We ran r²SCAN+rVV10 on MgIn2H2F6 in C2/m, no. 12 (spin-restricted) and found that its volume per atom is 12.1 Å³ per atom.
When leucophanite (NaCaBeSi2O6F) is calculated with DD-RSH-CAM, the calculated difference between the lowest direct and fundamental band gaps (E_dir − Eg) in DD-RSH-CAM is 0.08 eV.
We ran r2SCAN meta-GGA on ScFeAl in Cmcm, no. 63 and found that its rigidity modulus is 68 GPa and its Young's modulus E is 166 GPa.
When orthorhombic TiNiSi in Pnma, no. 62 is calculated with r2SCAN meta-GGA (remark: only rough, in a semimetal), the principal plasma energy ratio ħω_p,mid/ħω_p,max is 0.81.
When Zr4Ga3Ge in Pmm2 is calculated with r2SCAN meta-GGA, the volume per atom is 19.1 Å³ per atom.
When Tm(SeO3)Cl in Pnma, no. 62 is calculated with HSE06 hybrid DFT (remark: 4f levels left out), the calculated minimum direct band gap is 6.01 eV and the calculated energy gap including spin-orbit interaction is 5.92 eV.
We ran r²SCAN+rVV10 on RbSc(SO4)2 in P-3m1, no. 164 and found that its volume per atom is 15.4 Å³ per atom.
When double perovskite La2MgSnO6 is calculated with r2SCAN meta-GGA, the κL along a at room temperature (BTE, r2SCAN) is 4.98 W m-1 K-1, the lattice contribution to the thermal conductivity along b at room temperature (Boltzmann transport, r2SCAN meta-GGA) is 4.21 W m-1 K-1, the lattice thermal conductivity κL in the c direction at room temperature from the phonon BTE with the r2SCAN functional is 4.92 W m-1 K-1, the cutoff MFP giving half of the total lattice thermal conductivity at room temperature by the BTE with the r2SCAN meta-GGA is 67.0 nm, the κL (avg., isotopically pure, 300 K, r2SCAN-BTE) is 4.68 W m-1 K-1 and the four-phonon scattering fraction for heat-carrying modes at room temperature from the Boltzmann transport equation with r2SCAN is 4.7 %.
We ran r²SCAN+rVV10 on the (1-32) face of Ta3Ni7 in P-1, no. 2 (spin-restricted) and found that its workfunction is 4.88 eV.
We ran HSE06 hybrid DFT on rutile GeO2 in P42/mnm and found that its calculated minimum direct band gap is 3.82 eV and its calculated density is 6.25 g/cm^3. In the lab, it shows a band gap of 4.68 eV (rutile) and a density of 6.3 g/cm³ (tetragonal).
We ran r2SCAN meta-GGA on SmIn2Bi in P4/mmm, no. 123 and found that its calculated density is 8.98 g/cm^3, its decomposition energy ΔEd (compound minus competing phases) is 85 meV/atom and its electronic density of states at the Fermi level N(EF) is 0.43 per eV per atom.
When pyrite-type IrO2 is calculated with r2SCAN meta-GGA, the total magnetic moment per atom is 0.21 Bohr magnetons per atom.
We ran HSE06 hybrid DFT on CuHg2GaS4 in I-4 and found that its aa component of the lattice thermal conductivity tensor at room temperature (phonon Boltzmann equation, DFT-HSE06) is 1.49 W m-1 K-1, its lattice thermal conductivity κb at room temperature from HSE06 BTE calculations is 1.49 W m-1 K-1, its lattice thermal conductivity along the c axis at room temperature (BTE, HSE06) is 1.32 W m-1 K-1, its MFP below which phonons contribute 50% of κ_lat at room temperature (HSE06, BTE) is 88.9 nm, its Tr(κL)/3 of the isotope-pure crystal at room temperature from the phonon Boltzmann equation with HSE06 is 1.44 W m-1 K-1 and its relative weight of the four-phonon channel in the scattering of phonons that carry heat, from HSE06-based Boltzmann transport at room temperature is 28.8 %.
We ran HSE06 hybrid DFT on stranskiite (CuZn2(AsO4)2) (remark: without scattering by spins) and found that its aa component of the lattice thermal conductivity tensor at room temperature (phonon Boltzmann equation, DFT-HSE06) is 7.12 W m-1 K-1, its lattice thermal conductivity κb at room temperature from HSE06 BTE calculations is 5.96 W m-1 K-1, its lattice thermal conductivity along the c axis at room temperature (BTE, HSE06) is 3.84 W m-1 K-1, its Tr(κL)/3 of the isotope-pure crystal at room temperature from the phonon Boltzmann equation with HSE06 is 5.56 W m-1 K-1 and its largest eigenvalue of the κl tensor at room temperature (HSE06 + BTE) is 7.30 W m-1 K-1.
When Li2ZrCl6 in P-31m, no. 162 is calculated with r²SCAN+rVV10, the calculated density is 2.62 g/cm^3, the decomposition energy ΔEd (compound minus competing phases) is -22 meV/atom and the cohesive energy is 4.07 eV/atom. In the lab, Li2ZrCl6 (phase not stated) shows a density of 2.5 g/cm³ (298 K).
When TiWTc in Cmcm, no. 63 is calculated with r2SCAN meta-GGA, the heat of formation is -0.41 eV/atom.
We ran r²SCAN+rVV10 on the (001) face of ordered ZnSnSb1.5As0.5 in C2, no. 5 (remark: may be polar) and found that its E_surf is 0.71 J/m2.
When YIrSi in Pnma, no. 62 is calculated with r2SCAN meta-GGA, the calculated density is 9.56 g/cm^3, the decomposition energy ΔEd (compound minus competing phases) is -23 meV/atom, the cohesive energy is 6.45 eV/atom and the electronic density of states at the Fermi level N(EF) is 0.33 per eV per atom.
We ran Boltzmann equation in r²SCAN on scheelite-type SmAsO4 and found that its wave-like tunneling fraction of the lattice thermal conductivity at room temperature from the Boltzmann transport equation with r2SCAN is 2.45 %, its ratio of largest to smallest principal lattice thermal conductivity at room temperature from the phonon Boltzmann equation at the r²SCAN level is 1.39, its lowest principal lattice thermal conductivity at room temperature from the phonon Boltzmann equation with r2SCAN force constants is 7.09 W m-1 K-1, its mean relative phonon linewidth at room temperature (BTE, r2SCAN) is 1.13 % and its average lattice thermal conductivity at room temperature (r2SCAN) is 8.96 W m-1 K-1.
When the (10-10) surface of Hf5Ge3N in P63/mcm is calculated with r2SCAN meta-GGA, the E_surf is 1.92 J/m2.
We ran Boltzmann equation in r²SCAN, with Ga's mass set to 27 on Y2GaS in Cmcm, no. 63 (temperature: 300, mass of: Ga, mass: 27.0) (remark: without scattering by electrons; metallic, and in good metals electrons carry most of the heat; the lattice part leaves out scattering by electrons, so may be too high) and found that its κl,b (300 K, BTE, r2SCAN, mass substitution on one element) is 8.98 W m-1 K-1 and its c-axis lattice thermal conductivity at room temperature from the Boltzmann transport equation in r2SCAN with the atomic mass of one element altered is 13.58 W m-1 K-1.
We ran r2SCAN meta-GGA on Zr2Se3 in C2/m, no. 12 and found that its bulk modulus is 71 GPa.
When Rb2PbO3 in Pnma, no. 62 is calculated with r2SCAN meta-GGA, the calculated band-gap energy is 1.87 eV.
When ordered HgGe0.5Si0.5As2 in I-4, no. 82 is calculated with r²SCAN+rVV10, the heat of formation is -0.01 eV/atom.